## HgZn₃S₄ (space group Pm, No. 6), neutral point defect V(S) (site 4 of 4), 32-atom cell
r²SCAN+rVV10 results
calculated largest gap near E_F: 2.367 eV
calculated electronic gap between occupied and empty levels: 2.367 eV